## Ag2CO3 [P21/m], interstitial O, in equilibrium with the phases into which the crystal would decompose
r2SCAN with HSE06 band edges results
formation energy at the VBM for charge state -2: 4.31 eV

## CsTeSe3 [P21/c], As on Se's site, site 4e at 0.45 0.2 0.58, in the growth that favours it most
r2SCAN+rVV10 with HSE06 band edges results
remark: further charges may be stable
formation energy at the VBM for charge state +1: 0.96 eV
formation energy at the VBM for charge state 0: 0.92 eV
formation energy at the VBM for charge state -1: 1.20 eV

## BiSnBS4 [P2_1, monoclinic], Sn_Bi, in the growth environment that most promotes this defect
r2SCAN+rVV10 with HSE06 band edges results
remark: further charges may be stable
formation energy at the VBM for charge state +1: 0.81 eV
formation energy at the VBM for charge state 0: 0.72 eV
formation energy at the VBM for charge state -1: 1.12 eV

## chalcopyrite zinc germanium diphosphide, Ge_i, in the growth environment that most promotes this defect
r2SCAN with HSE06 band edges results
formation energy at the VBM for charge state -3: 9.91 eV
formation energy at the VBM for charge state -4: 12.15 eV